First-principles data

Crystal	Symmetry	System	Theory	Remark	Formation energy [eV]
MgLaSn	P63/mmc	neutral Mg-on-Sn antisite, 36-atom cell, from the pure elements	PET-OMAD-S (machine-learned potential)	doubtful: it relaxed to a cell whose proportions differ from the given one's by over 8%	1.35
ZnCuAgY<sub>3</sub>Mg<sub>3</sub>	#174	neutral Mg-on-Y antisite defect, 27-atom simulation cell, with respect to the elemental phases	PET-OMat-S (machine-learned potential)	-	0.52
Ga<sub>2</sub>V<sub>2</sub>Nb	#12	neutral missing Ga atom, 30-atom simulation cell, with respect to the elemental phases	r²SCAN	-	3.04
Al<sub>6</sub>GaAs<sub>6</sub>Sb	#8	neutral interstitial H atom, 42-atom simulation cell, with respect to the elemental phases	HSE	doubtful: it includes the strain energy of another functional's geometry	2.05
Hf<sub>6</sub>C<sub>5</sub>	#166	neutral Hf self-interstitial, 33-atom simulation cell, C-rich chemical potentials	HSE	doubtful: it includes the strain energy of another functional's geometry	5.22
BeZnSn2As4	I-42m	neutral Sn vacancy, 32-atom cell, from the pure elements	GGA-PBEsol	-	3.52
Y6ZnSe5	C2/m	neutral Zn interstitial, 36-atom cell, from the pure elements	HSE	doubtful: it includes the strain energy of another functional's geometry	3.04
WVTi<sub>3</sub>C<sub>5</sub>	#160	neutral missing C atom (site 1 of 5), 40-atom simulation cell, with respect to the elemental phases	r²SCAN	-	0.26
Ca2LaGa6	P-31m	neutral Ca vacancy, 54-atom cell, from the pure elements	GGA-PBEsol	-	3.26
Ga<sub>3</sub>Ti<sub>7</sub>Hf<sub>3</sub>Sb<sub>3</sub>	#189	neutral Ti-on-Sb antisite defect, 32-atom simulation cell, with respect to the elemental phases	r²SCAN	-	1.96
Ca3BPO3	P63/mmc	neutral P-on-B antisite, 48-atom cell, from the pure elements	GGA-PBEsol	-	1.76
Y<sub>3</sub>Si<sub>4</sub>	#63	neutral missing Si atom (next to 2 Si), 28-atom simulation cell, Si-rich chemical potentials	GGA-PBEsol	-	2.37
TaWSi4	C2/m	neutral B interstitial, 36-atom cell, from the pure elements	HSE	doubtful: it includes the strain energy of another functional's geometry	0.63
Al<sub>5</sub>InPAs<sub>5</sub>	#1	neutral In self-interstitial, 36-atom simulation cell, with respect to the elemental phases	r2SCAN+D3(BJ)	doubtful: it includes the strain energy of another functional's geometry	4.56
MgHgTe2	P-4m2	neutral Hg vacancy, 32-atom cell, from the pure elements	MACE-MPA-0 (machine-learned potential)	-	1.04
PdTiTe<sub>4</sub>	#164	neutral Te-on-Pd antisite defect, 24-atom simulation cell, with respect to the elemental phases	rev-vdW-DF2	doubtful: it includes the strain energy of another functional's geometry	1.96
Cd<sub>2</sub>MgSeTe<sub>2</sub>	#8	neutral missing Te atom (site 2 of 4), 36-atom simulation cell, with respect to the elemental phases	PET-MAD-S 1.6 (machine-learned potential)	-	3.05
Al<sub>2</sub>InAsSb<sub>2</sub>	#1	neutral interstitial O atom, 48-atom simulation cell, with respect to the elemental phases	r²SCAN	doubtful	-1.70
ZnCd<sub>4</sub>Mg<sub>2</sub>Se<sub>7</sub>	#160	neutral missing Cd atom (site 2 of 4), 42-atom simulation cell, with respect to the elemental phases	r²SCAN	-	3.96
Cu<sub>6</sub>ScO<sub>8</sub>	#225	neutral missing Sc atom, 60-atom simulation cell, with respect to the elemental phases	GGA-PBEsol	-	11.19
FeBaS<sub>2</sub>O<sub>8</sub>	#147	neutral missing O atom (4-fold site), 36-atom simulation cell, with respect to the elemental phases	GGA-PBEsol	doubtful: the cell isn't fully relaxed	2.87
ZnCd<sub>5</sub>Se<sub>6</sub>	#156	neutral Se self-interstitial, 36-atom simulation cell, with respect to the elemental phases	LDA	doubtful: it includes the strain energy of another functional's geometry	0.47
Sc10As3Se3	P31m	neutral Sc vacancy (15-fold site), 48-atom cell, from the pure elements	LDA	doubtful: it includes the strain energy of another functional's geometry	2.22
AlCuPdY<sub>3</sub>Mg<sub>3</sub>	#143	neutral Mg self-interstitial, 27-atom simulation cell, with respect to the elemental phases	optPBE-vdW	doubtful: it includes the strain energy of another functional's geometry	1.61
ordered TiTaGe<sub>0.5</sub>Si<sub>0.5</sub>	#99	neutral missing Ge atom, 24-atom simulation cell, with respect to the elemental phases	MACE-MPA-0 (machine-learned potential)	-	3.63
Mo<sub>3</sub>W<sub>2</sub>TaC<sub>3</sub>	#8	neutral missing Mo atom (site 2 of 3), 27-atom simulation cell, with respect to the elemental phases	GGA-PBEsol	-	2.88
PdHf<sub>2</sub>H<sub>2</sub>	#139	neutral missing Pd atom, 25-atom simulation cell, with respect to the elemental phases	GGA-PBEsol	-	2.49
PdCa<sub>3</sub>Ba	#107	neutral Ca-on-Ba antisite defect, 25-atom simulation cell, with respect to the elemental phases	r2SCAN+D3(BJ)-ATM	-	-0.03
ZrHfCSb	#186	neutral missing Sb atom, 32-atom simulation cell, with respect to the elemental phases	r²SCAN	-	2.08
Ga<sub>2</sub>NP	#8	neutral missing Ga atom (site 1 of 4), 32-atom simulation cell, with respect to the elemental phases	GGA-PBEsol	-	2.40
Ni<sub>3</sub>Pt<sub>3</sub>Ge<sub>4</sub>	#38	neutral missing Ni atom (9-fold site), 30-atom simulation cell, with respect to the elemental phases	HSE	doubtful: it includes the strain energy of another functional's geometry	1.03
Ti<sub>2</sub>HfMg<sub>3</sub>N<sub>6</sub>	#12	neutral N self-interstitial, 48-atom simulation cell, with respect to the elemental phases	HSE	doubtful: it includes the strain energy of another functional's geometry	3.82